{"compound": "clean W(110) surface versus an a-SiO₂ surface with 4.1 OH groups per nm²", "system": "initial uptake of methoxo(methyl)bis(methylcyclopentadienyl)hafnium after the inhibitor bis(dimethylamino)dimethylsilane (100 Pa; a full layer wherever it stays), gas-phase precursor at a pressure of 10 Pa", "method": "transition-state theory on rev-vdW-DF2//r2SCAN+rVV10 (no better than guessing on published processes)", "remark": "this method missed its lab check on sticking probabilities; first steps on ideal surfaces, not a film's selectivity; one patch of a glass that a learned potential made; the reference surface relaxed to a lower form; the slab has a lower form; this approach missed its lab check on selectivity; uptake on SiO2 may be too high; uptake on W(110) may be too high", "log10[uptake rate on W(110) / uptake rate on SiO₂] at 150 °C": 0.7, "log10[uptake rate on W(110) / uptake rate on SiO₂] at 250 °C": 0.2}